First-principles data

Li19Cd10In2Sn8SbS39 [P1] | r²SCAN | enthalpy of formation -0.99 eV per atom
GdO [P3m1] | r2SCAN+rVV10 | density 8.29 g/cm³ | formation energy ΔE_cp relative to the most competing phases 91 meV/atom | crystal binding energy relative to isolated atoms 6.62 eV per atom | density of states at the Fermi level 0.14 per eV per atom
rhombohedral FrDySe2 [R-3m, #166] | r2SCAN+rVV10 | G 25 GPa | Young modulus 62 GPa
Pt8Al [C2/m], (100) surface | r²SCAN | electron work function 5.45 eV
triclinic Cu5O4(O2) [P-1, #2] | r2SCAN+U+rVV10 | density 6.41 g/cm³ | formation energy ΔE_cp relative to the most competing phases 103 meV/atom
hexagonal Pt3Cu5 [P63/mmc, #194] | r²SCAN | density 14.24 g/cm³ | formation energy ΔE_cp relative to the most competing phases 40 meV/atom | crystal binding energy relative to isolated atoms 4.69 eV per atom | density of states at the Fermi level 0.45 per eV per atom
Ho2MgRu2Si3 [Cmcm] | r²SCAN | enthalpy of formation -0.76 eV per atom
triclinic Hf10SnO21 [P-1, #2] | r²SCAN | density 9.62 g/cm³ | crystal binding energy relative to isolated atoms 7.55 eV per atom
AlSi4C4N [Cmc21] | r²SCAN | density 3.23 g/cm³ | formation energy ΔE_cp relative to the most competing phases 27 meV/atom | crystal binding energy relative to isolated atoms 6.29 eV per atom
monoclinic K2InGaSeS3(001) slab [C2/c, #15] | r²SCAN | ionization potential 5.48 eV
Hf4Ir2Pd2Sn2SbAs [R3m], (0001) surface | r²SCAN (remark: may be polar) | specific surface energy 1.79 J/m2
monoclinic La3Ru2Sn3 [C2/m, #12] | r²SCAN | G 34 GPa | Young modulus 87 GPa
orthorhombic SrB5C2N3 [Cmcm, #63] | r²SCAN | G 67 GPa | Young modulus 168 GPa
hexagonal LaTa3W3MoS14 [P-6, #174] | r2SCAN+rVV10 | magnetic moment per atom 0.00 μ_B/atom
trigonal PbGeTeO6 [P312, #149] | r2SCAN+rVV10 | bulk modulus B 120 GPa
trigonal Ni3Ga3Sn [P-3m1, #164] | r²SCAN | enthalpy of formation -0.29 eV per atom
Ba2TiO3(O2) [P212121] | r²SCAN | volume 15.9 Å^3/atom
orthorhombic BaCdO2(014) slab [Pnma, #62] | r²SCAN | specific surface energy 0.88 J/m2
monoclinic LaAs2 (lanthanum diarsenide) [P21/c, #14] | GGA-PBEsol | magnetic moment per atom 0.00 μ_B/atom
cubic RuP (ruthenium monophosphide) [P213, #198], (111) facet | r²SCAN (remark: on the Ru side of (111), with the saddle 0.52 eV below the gas) | activation barrier E_a for dissociative adsorption of H2(g) calculated with the r2SCAN functional 0 eV
orthorhombic LiCrSiO4 [Cmcm, #63] | r2SCAN+U | G 97 GPa | Young modulus 244 GPa
monoclinic KVO2 [C2/m, #12] | r2SCAN+U | site magnetic moment (max.) 1.53 Bohr magnetons | net magnetization 0.00 T | E(lowest non-FM order) − E(FM) -15 meV per magnetic atom
orthorhombic Ni9Al6Si10 [Imm2, #44] | GGA-PBEsol | enthalpy of formation -0.55 eV per atom
tetragonal Ta5Se2 [I4/mmm, #139] | r2SCAN+D4 | G 43 GPa | Young modulus 109 GPa